Computed values

rVV10 predicts that tetragonal Ta4Pt (I4/m) has a density of electronic states g(E) within roughly 0.4 eV on either side of the Fermi level of 0.762 states/eV per atom. HSE06 hybrid DFT predicts that a Zn-for-Fe substitution (Zn(Fe)) (site 2 of 2) in hexagonal MnFe6Ge (P-6m2) (site fraction 1/18) has a density of electronic states g(E) within roughly 0.4 eV on either side of the Fermi level of 0.317 states/eV per atom, a DOS spin polarization near EF of -32.55 %, a net magnetic moment of the simulation cell (spin only) of 62.43 Bohr magnetons and a maximum atom-resolved spin moment of 4.077 Bohr magnetons. DFT (PBEsol) predicts that CaMgZn2Al2 (P-3m1) has a density of electronic states g(E) within roughly 0.4 eV on either side of the Fermi level of 0.400 states/eV per atom. DFT (PBEsol) gives a neutral Sr vacancy in SrPdAg4 (F-43m) (24-atom cell) a density of electronic states g(E) within roughly 0.4 eV on either side of the Fermi level of 0.290 states/eV per atom. r2SCAN meta-GGA gives AlB2-type NbB2 a density of electronic states g(E) within roughly 0.4 eV on either side of the Fermi level of 0.334 states/eV per atom. BEEF-vdW predicts that Ta2W3S8Se2 (Cm) has a density of electronic states g(E) within roughly 0.4 eV on either side of the Fermi level of 0.248 states/eV per atom. OFR2 gives the neutral W vacancy (V(W)) in trigonal WMo5N3 (P3m1) (simulation box of 36 atoms) a density of electronic states g(E) within roughly 0.4 eV on either side of the Fermi level of 0.583 states/eV per atom. r2SCAN meta-GGA gives an Y-for-Sc substitution (Y(Sc)) in hexagonal ScAl2 (P63/mmc) (site fraction 1/12) a density of electronic states g(E) within roughly 0.4 eV on either side of the Fermi level of 0.544 states/eV per atom. r2SCAN meta-GGA gives Mn substituting for Ta in C15 TaV2 (Fd-3m) (1 in 8) a density of electronic states g(E) within roughly 0.4 eV on either side of the Fermi level of 1.165 states/eV per atom, a DOS spin polarization near EF of -8.42 %, a net magnetic moment of the simulation cell (spin only) of 0.954 Bohr magnetons and a maximum atom-resolved spin moment of 3.370 Bohr magnetons. N12 predicts that Na substituting for Ca in Ca2PdAu (P4/mmm) (1 in 16) has a density of electronic states g(E) within roughly 0.4 eV on either side of the Fermi level of 0.436 states/eV per atom. r2SCAN-L gives NaCl-type ScS a density of electronic states g(E) within roughly 0.4 eV on either side of the Fermi level of 0.555 states/eV per atom. r2SCAN meta-GGA gives a Ge-for-Bi substitution (Ge(Bi)) (site 1 of 2) in tetragonal La4Bi3Te (I4/mmm) (site fraction 1/12) a density of electronic states g(E) within roughly 0.4 eV on either side of the Fermi level of 0.294 states/eV per atom. r2SCAN meta-GGA gives a Pt-for-Ni substitution (Pt(Ni)) in monoclinic PdNi2Se2 (C2/m) (site fraction 1/16) a density of electronic states g(E) within roughly 0.4 eV on either side of the Fermi level of 0.705 states/eV per atom. WC predicts that MnCu3Te4 (P-43m) has a density of electronic states g(E) within roughly 0.4 eV on either side of the Fermi level of 0.571 states/eV per atom, a DOS spin polarization near EF of 17.62 % and a maximum atom-resolved spin moment of 3.284 Bohr magnetons. DFT (PBEsol) gives tetragonal BaPtZn3 (I4mm) a density of electronic states g(E) within roughly 0.4 eV on either side of the Fermi level of 0.476 states/eV per atom. HSE06 hybrid DFT predicts that a P-for-B substitution (P(B)) in rhombohedral MoB3 (R-3m) (site fraction 1/24) has a density of electronic states g(E) within roughly 0.4 eV on either side of the Fermi level of 0.136 states/eV per atom. HSE06 hybrid DFT gives a Mo-for-Ti substitution (Mo(Ti)) in cubic Ba2TiFeO6 (Fm-3m) (site fraction 1/4) a density of electronic states g(E) within roughly 0.4 eV on either side of the Fermi level of 0.112 states/eV per atom, a DOS spin polarization near EF of 84.93 %, a net magnetic moment of the simulation cell (spin only) of 18 Bohr magnetons and a maximum atom-resolved spin moment of 4.030 Bohr magnetons. optB88-vdW gives a neutral Mg-on-Pt antisite (next to 4 Mg and 8 Pt) in MgPt3 (Cmmm) (32-atom cell) a density of electronic states g(E) within roughly 0.4 eV on either side of the Fermi level of 0.590 states/eV per atom. r2SCAN meta-GGA predicts that orthorhombic Sr2MgRh4As3 (C222) has a density of electronic states g(E) within roughly 0.4 eV on either side of the Fermi level of 0.526 states/eV per atom. DFT (PBEsol) gives Hf5ZrN5 (C2/m) a density of electronic states g(E) within roughly 0.4 eV on either side of the Fermi level of 0.356 states/eV per atom. HSE06 hybrid DFT predicts that an O-for-C substitution (O(C)) (site 1 of 4) in rhombohedral Ta5Nb3C8 (R-3m) (x_O = 4.17%) has a density of electronic states g(E) within roughly 0.4 eV on either side of the Fermi level of 0.265 states/eV per atom. HSE06 hybrid DFT predicts that a neutral Ge vacancy in Ti3GeN2 (P63/mmc) (48-atom cell) has a density of electronic states g(E) within roughly 0.4 eV on either side of the Fermi level of 0.364 states/eV per atom. SG4 predicts that Pb substituting for Al in Ir3RhAl4 (I4/mmm) (1 in 16) has a density of electronic states g(E) within roughly 0.4 eV on either side of the Fermi level of 0.261 states/eV per atom. DFT (PBEsol) predicts that tetragonal PdPt3Ni4Sn8 (I4mm) has a density of electronic states g(E) within roughly 0.4 eV on either side of the Fermi level of 0.378 states/eV per atom. HSEsol predicts that a Ge-for-Si substitution (Ge(Si)) in orthorhombic Ir2Si (Pnma) (site fraction 1/8) has a density of electronic states g(E) within roughly 0.4 eV on either side of the Fermi level of 0.317 states/eV per atom. HISS predicts that MgScNi4 (F-43m) has a density of electronic states g(E) within roughly 0.4 eV on either side of the Fermi level of 0.423 states/eV per atom. rev-vdW-DF2 gives hexagonal YCu3Al2 (P6/mmm) a density of electronic states g(E) within roughly 0.4 eV on either side of the Fermi level of 0.460 states/eV per atom. DFT-LDA gives a Pd-for-Ni substitution (Pd(Ni)) (site 2 of 4) in trigonal IrCo5Ni4 (P3m1) (x_Pd = 25%) (remark: doubtful) a density of electronic states g(E) within roughly 0.4 eV on either side of the Fermi level of 1.442 states/eV per atom, a DOS spin polarization near EF of -13.83 %, a net magnetic moment of the simulation cell (spin only) of 7.297 Bohr magnetons and a maximum atom-resolved spin moment of 1.758 Bohr magnetons. HSE06 hybrid DFT predicts that a Co-for-Pd substitution (Co(Pd)) (site 2 of 2) in orthorhombic NaPd3Ge2 (Imma) (site fraction 1/18) has a density of electronic states g(E) within roughly 0.4 eV on either side of the Fermi level of 0.201 states/eV per atom. HSE06 hybrid DFT gives a neutral Au vacancy (5-fold site) in La3Au8In3 (P-1) (28-atom cell) a density of electronic states g(E) within roughly 0.4 eV on either side of the Fermi level of 0.451 states/eV per atom. HSE06 hybrid DFT predicts that In substituting for Al in V2Ir3Al (P4/mmm) (1 in 4) has a density of electronic states g(E) within roughly 0.4 eV on either side of the Fermi level of 0.595 states/eV per atom. MN12-SX gives the neutral As vacancy (V(As)) in trigonal B6N3P2As (P3m1) (simulation box of 48 atoms) a density of electronic states g(E) within roughly 0.4 eV on either side of the Fermi level of 0.056 states/eV per atom.